DFT results

compound, case, theory, remark, result
amorphous HfO2 surface with an OH density of 6.7 nm⁻², "reaction Hf(NMe2)4 → HfC8H24N4(H)* (in which the surface's O-H bond parts, with what it took from the surface in brackets; Hf(NMe2)4 = tetrakis(dimethylamido)hafnium) at a full inhibitor layer of dichlorodimethylsilane (bound by SiMe2Cl2 + H* → SiC2H6Cl* + HCl; 3.3 per nm²), 1.19 nm² surface unit cell, gas-phase pressure of 10 Pa", transition-state theory on ωB97M-V//r2SCAN+rVV10, "not checked against measurements; one patch of a glass that a learned potential made; the product can fall back, so it assumes a further step that takes 1 s; with estimated vibrations", "log10 of net reaction events per site per second at 150 °C, disregarding competing reactions -16.2; log10 of net reaction events per site per second at 250 °C, disregarding competing reactions -17.1; log10 of net reaction events per site per second at 350 °C, disregarding competing reactions -17.7"
clean TiN(100) surface, "reaction Mo(cht)(CO)3 → C10H7MoO3* + H* (by C-H scission, on the surface's metal atoms; Mo(cht)(CO)3 = tricarbonyl(cycloheptatriene)molybdenum) at a full inhibitor layer of trimethoxy(propyl)silane (bound by Si(nPr)(OMe)3 → SiC5H13O2* + CH3O*; 1.7 per nm²), supercell area of 1.78 nm²", r2SCAN+rVV10, not checked against measurements, ΔE_r for forming the adsorbed products from the non-interacting reactants 0.62 eV